ScIn3Br6 in R-3, gap: HSE06, wavelength: 589, thickness: 500 / r2SCAN / computed Kane parameter Ep for the transition across the lowest direct bandgap: 0.00 eV
AlPO4 in Cmcm / r2SCAN / net magnetic moment μ: 0.00 Bohr magnetons per atom
O7TeThW in No. 14 / an optimally tuned hybrid (PBE-based) / tuned fraction of short-range exact exchange: 23.7 % / spatial spread of the Wannier orbital on which the hybrid functional is tuned: 1.28 Å²
CN4Zr2 in No. 164 / r²SCAN+rVV10 / volumetric mass density: 4.76 g/cm^3 / ΔE vs. competing phases: -70 meV/atom / E_coh: 6.88 eV per atom
simple cubic barium bismuth oxide / r2SCAN / intermediate-to-maximum principal plasma frequency ratio: 1 / ⟨ε2^inter⟩ (λ = 800–2500 nm): 0.0 / ⟨σ_abs⟩/V over the 700–1350 nm band for a small sphere in H₂O: 40.8 μm² per μm³ / ⟨σ_abs⟩/V over the 400–700 nm band for a small sphere in H₂O: 4.3 μm² per μm³
Cd2InPd2 in No. 127 / r2SCAN / formation energy from the elements: -0.40 eV per atom
Ca2HfO4 in No. 55 / r2SCAN / average volume per atom: 13.1 Å^3/atom
ordered PdCd0.5Zn0.5 in No. 123 / phonons alone in PBEsol, at 300 K / electronic mean free path ℓ at room temperature: 35.4 nm
Cu3Fe in No. 123 / r2SCAN / spin polarisation P of the electric current: 0.0 % / minimum plasma energy ħω_p over all directions: 2.87 eV / maximum directional plasma frequency ωp,max: 4.59 eV / resistivity scaling figure of merit ρ0 × λ: 11.1 10⁻¹⁶ Ω m² / ρλ figure of merit along the optimum axis: 8.9 10⁻¹⁶ Ω m² / ρλ along the worst axis: 21.5 10⁻¹⁶ Ω m²
polar orthorhombic zirconium oxide / r2SCAN / dh: 8.6 pC/N / lowest principal piezoelectric d coefficient (E ∥ polar axis): 1.9 pC/N / maximum shear-mode piezoelectric charge coefficient: 8.6 pC/N / maximum thickness-shear electromechanical coupling coefficient k²: 2.5 %
Ba2O6SbSc in No. 225 / r²SCAN+rVV10 / volumetric mass density: 6.49 g/cm^3 / ΔE vs. competing phases: -150 meV/atom / E_coh: 5.90 eV per atom [measured: Ba2O6SbSc (tetragonal): density = 6.54 g/cm³]
B2O6S in No. 72 / r²SCAN+rVV10 / computed smallest direct gap: 7.40 eV
CsErTe3Zn in No. 63, element: Cs / a learned potential, harmonic, on a structure that the potential relaxed and DFT didn't / lowest zone-center optical phonon frequency (MLIP, imaginary shown as negative): 29 cm-1 / highest zone-centre mode wavenumber from an ML force field neglecting LO/TO splitting: 194 cm-1 / minimum phonon frequency over cell-doubling q-points with a machine-learned interatomic potential (negative values denote imaginary frequencies): 16 cm-1 / frequency of the most unstable phonon mode with a machine-learned interatomic potential (negative, or 0 if all modes are stable): 0 cm-1 / highest phonon wavenumber calculated with a machine-learning force field: 200 cm-1 / ⟨ωph⟩ (ML potential): 98 cm-1
ClHg3O in No. 15 / HSE06 / computed energy gap: 2.04 eV
Ag3Na2RbSb2 in No. 166 / HSE06 / computed energy gap: 0.98 eV
NaS2Sn in No. 166 / r2SCAN / volumetric mass density: 3.87 g/cm^3 / ΔE vs. competing phases: 89 meV/atom / density of states at the Fermi energy: 0.58 per eV per atom
Br4MoO2Re in No. 8 / optB86b-vdW / average volume per atom: 21.2 Å^3/atom
GaLiSTe in No. 33 / HSE06 / computed smallest direct gap: 3.31 eV / bandgap calculated with spin–orbit coupling (SOC): 3.02 eV
Ag2KS4Sb in No. 121 / DD-r²SCANH with spin-orbit coupling / lowest direct band-to-band transition energy minus band gap in DD-r2SCANH: 0.82 eV
CdAs2O6 (cadmium metaarsenate) in No. 162 / HSE06 / computed smallest direct gap: 4.76 eV / volumetric mass density: 5.97 g/cm^3 / ΔE vs. competing phases: -59 meV/atom
LaBeSi in P-6m2 / PBEsol / logarithmically averaged phonon energy ħω_log: 19.0 meV / London magnetic penetration depth of the defect-free crystal: 64 nm / coherence length ξ of the defect-free superconductor: 38 nm / Fermi-surface variation of the superconducting energy gap Δ: 37 % / λ × mean-squared phonon energy: 554 meV²
GaHfMo8 in No. 166 / r2SCAN / volumetric mass density: 10.58 g/cm^3 / ΔE vs. competing phases: 70 meV/atom / E_coh: 5.48 eV per atom / density of states at the Fermi energy: 0.70 per eV per atom
InPt2Sb in No. 187 / PBEsol / line resistivity at 8 nm linewidth and 300 K (square cross-section): 16.4 μΩ-cm
BaGeLi2O4 in No. 121 / r2SCAN / net magnetic moment μ: 0.00 Bohr magnetons per atom